First-principles data

Within PBEsol ΔSCF on r2SCAN+rVV10 geometries, a Si atom (in F3Si; bonded to 3 F, and to C of the surface) of reacted SiF4 (split into CH3F3Si (with CH3 from the slab, with no bond to the surface) and F (on Si)) on α-cristobalite SiO$_{2}$(101) surface with 2.4 OSi(CH3)3 and 2.4 OH groups per nm² (coverage 0.61 per nm²) (remark: not checked against measurements; one of several forms of this termination; other products may be lower) is found to have a core-level Si 2p3/2 binding-energy shift (relative to Si bonded to 4 F in gaseous SiF4) of -3.06 eV.